Calculated properties

Q: What does r²SCAN+rVV10 give for monoclinic ScPtGe2As5 (space group P21/m, monoclinic)?
A: The calculated density is 6.27 g/cm^3, the decomposition energy (negative if stable) is 223 meV/atom, the cohesion energy is 4.11 eV atom⁻¹ and the density of states at the Fermi energy is 0.13 per eV per atom.

Q: What does DFT (r2SCAN) give for orthorhombic MgPdCu (space group Amm2, orthorhombic)?
A: The average volume per atom is 14 A^3/atom.

Task: estimate the PBEsol+DMFT at 600 K with a fixed double counting, paramagnetic result for CoRu3 (space group P-6m2) (double counting: fixed, bands: pbesol, kelvin: 600).
Answer: energy gap from paramagnetic DMFT 0.0 eV, m*/m_DFT from DMFT 1.85, Sommerfeld coefficient γ per formula unit from DMFT 24.3 mJ/(mol K²), largest long-time local moment (z component, paramagnetic DMFT) 0.94 Bohr magnetons and largest unscreened (instantaneous) local moment along one axis within DMFT 1.71 Bohr magnetons

Q: What does DFT (r2SCAN) give for trigonal TlBa2Hf2TaO9 (space group P-3m1, trigonal)?
A: The magnetization M is 0.0 μ_B/atom.